Task: estimate the r2SCAN+rVV10 result for Li/B co-doped zinc-blende ZnO (16.7% Li and 16.7% B, as fractions of cation sites) (fully relaxed, single Zn32Li8B8O48 SQS).
Answer: effective coordination number of O 2.5 and mean bond length of O 1.673 Å

Task: estimate the rev-vdW-DF2 result for NHNH(ads) → NHN(ads) + H(ads) on the Mo(111) surface (remark: not checked against measurements).
Answer: reaction energy (each species adsorbed separately) -0.48 eV

Task: estimate the harmonic transition-state theory on r2SCAN+rVV10//rev-vdW-DF2 result for CH3OH(ads) → CH2OH(ads) + H(ads) on the W(110) surface (remark: the same calculation in rev-vdW-DF2 missed its lab check on barriers).
Answer: log10 of the forward rate constant in s⁻¹ (200 °C) 5.8, log10 of the forward rate constant in s⁻¹ (300 °C) 6.9, log10 of the forward rate constant in s⁻¹ (400 °C) 7.6, log10 of the backward rate constant in s⁻¹ (300 °C, per site at unit coverages) -0.4 and log10 of the reaction probability per collision from the gas (300 °C) -0.6

Q: What does DFT-HSE06 give for the point defect Ir_Ti in anatase (O2Ti)?
A: The zero phonon line (electron capture at charge +2) is 2.02 eV, the relaxation energy (electron capture at charge +2) is 0.74 eV, the mean phonon energy (electron capture at charge +2) is 84 meV, the lower bound on the Huang Rhys factor (electron capture at charge +2) is 8.8, the classical barrier to nonradiative capture (electron capture at charge +2) is 0.55 eV and the emission peak if radiative (electron capture at charge +2) is 1.28 eV.

Q: What does r2SCAN+rVV10 on rescaled rev-vdW-DF2 geometries give for Al/Rh-terminated RhAl(110) with one Rh atom 2.3 Å below the surface replaced by Zn (remark: the same calculation in rev-vdW-DF2 missed its lab check on pure metals)?
A: The substitution energy (Zn taken from solid Zn, Rh returned to solid Rh) is 2.08 eV and the segregation energy (from the like site 4.3 Å deep, negative if this site is favored) is -0.63 eV.

Q: What does HSE06-D3(BJ)//r2SCAN+rVV10 give for the etch step HCl(g) → Cl (on 1 Si) + H (on 1 N) (HCl splitting its H-Cl bond, starting over Si and N) on uncovered (10-10) surface of beta-phase Si3N4 (computational cell spanning 1.32 nm² in the surface plane) (remark: not checked against measurements; a barrierless path may exist)?
A: The activation barrier (from the adsorbed state) is 0.14 eV and the transition-state energy (relative to the separated reactants) is -0.55 eV.

Task: estimate the CCSD(T) with measured sublimation enthalpies and rev-vdW-DF2's formation energy of the solid result for the reaction Ti(N(CH3)2)4(g) + 3 Al(C2H5)3(g) → Al3Ti(s) + 4 CH3NCH2(g) + 9 C2H4(g) + 13/2 H2(g).
Answer: reaction enthalpy at 298 K 11.20 eV

Task: estimate the r2SCAN+rVV10 result for the reaction 1/2 I2(g) → I(surface) on I/Al(110) with 8.9 I atoms nm⁻² adsorbed on the originally clean surface (simulation cell with a 0.90 nm² cross-section parallel to the surface) (remark: this method missed its lab check; a rebuilt layer, which a real surface needn't reach).
Answer: mean reaction energy (from zero up to this coverage) -1.54 eV and mean reaction energy (from 6.7 per nm² up to this coverage) -1.26 eV

Q: What does vdW-DF2 give for tBuNH2 adsorbed on Ru(0001), with a full layer of H in fcc hollows (not dissociated, surface concentration 0.99E14 cm-2) (remark: not checked against measurements)?
A: The adsorption energy (negative if bound) is -0.42 eV.

Q: What does PBEsol ΔSCF on r2SCAN+rVV10 geometries give for a surface Hf atom (bonded to 3 O and 4 F; 2.2 Å below the surface's top heavy atom; one of 3 alike) of fluorinated monoclinic HfO2(-111), with 18.3 F per nm² (remark: its lab check passed, but had no case like this; the surface is metastable, as it has a lower form; its calibration, in a metal, may not carry over; less sure for a transition metal in a compound)?
A: The core-level Hf 4f7/2 binding energy (from the vacuum level, calibrated to one measured line) is 24.19 eV.

Task: estimate the rev-vdW-DF2 result for SiCH3 adsorbed on the Ir(111) surface.
Answer: shortest bond from adsorbate Si to surface Ir 2.34 Å, C-H bond length within the adsorbate 1.10 Å and C-Si bond length within the adsorbate 1.86 Å

Q: What does ωB97M-V/SMD//B3LYP-D4 give for the aqueous cleavage of the Ge-O bond of Ge(OH)3-OGe(OH)3 (a cluster model of GeO2) by acid hydrolysis with H3O⁺ (3 further explicit waters, etchant at 1 mol/L, associative path) (remark: this method missed its lab check; probably too high, as the hydronium must stay beside the bond)?
A: The gas-phase electronic part of the Gibbs energy barrier at 25 °C is -39.2 kJ/mol, the continuum solvation part of the Gibbs energy barrier at 25 °C is 19.8 kJ/mol, the zero-point part of the Gibbs energy barrier at 25 °C is 8.8 kJ/mol, the thermal enthalpy part of the Gibbs energy barrier at 25 °C is -8.3 kJ/mol and the entropic (-TΔS) part of the Gibbs energy barrier at 25 °C is 73.8 kJ/mol.

Q: What does r2SCAN+rVV10 give for the reaction O-H* + O-Hf(NEtMe)3* → (O)2Hf(NEtMe)2* + HNEtMe (later ligand exchange; following O-H* + Hf(NEtMe)4 → O-Hf(NEtMe)3* + HNEtMe; the grafted Hf is bonded to one O of the surface) on amorphous SiO2 with 4.1 OH groups per square nanometer (cell cross-section 1.45 nm² parallel to the surface) (remark: may be largely strain; one patch of a glass that a learned potential made)?
A: The zero-point correction to the reaction energy (to the separated products) is -0.01 eV.

Q: What does LDA on r2SCAN+rVV10 geometries give for a slab model of the orthorhombic Pca21 ZrO2 (101) surface (free-standing, 8 cation layers) (polarization along c, 1 NH2⁻ adsorbed on the positive surface and 1 H⁺ on the negative surface per 37 Å² cell) (remark: not checked against measurements)?
A: The surface energy (mean of both faces, relative to the crystal and free NH3 at 0 K) is 1.45 J/m², the energy relative to the bulk monoclinic (P21/c) phase and free NH3 at 0 K is 458.6 meV per cation, the energy of the crystal that it was cut from relative to the bulk monoclinic (P21/c) phase is 40.1 meV per cation and the energy change from the bare film (per pair of charges put on the faces, taking up NH3, negative if favorable) is -2.667 eV.

Task: estimate the ωB97M-V/C-PCM//B3LYP-D4 result for the aqueous cleavage of the Si-O bond of Si(OH)3-OH by H2O2 (keeping its O-O bond) (3 extra explicit H2O, [etchant] = 1 M, associative pathway) (remark: this method missed its lab check).
Answer: Gibbs energy of the reactant complex relative to the separated reactants (25 °C) 15.4 kJ/mol, Gibbs energy of the first intermediate relative to the separated reactants (adduct, 25 °C) 78.2 kJ/mol, Gibbs energy of the second intermediate relative to the separated reactants (adduct, 25 °C) 63.5 kJ/mol, Gibbs energy of the third intermediate relative to the separated reactants (adduct, 25 °C) 62.0 kJ/mol, Gibbs energy of the third transition state relative to the separated reactants (Si-O breaks, 25 °C) 62.8 kJ/mol and Gibbs energy of the product complex relative to the separated reactants (25 °C) 27.6 kJ/mol

Q: What does DD-RSH-CAM give for Ru on Ti's site in Pb2ZrTiO6 [R3m] (remark: a charge may not be stable; the carriers may be the host's own)?
A: The lowest stable charge is -4 e.